DFT (r2SCAN) gives Mn3Ni2Pt3 [Immm, orthorhombic] a total magnetic moment per atom of 0.00 μB/atom.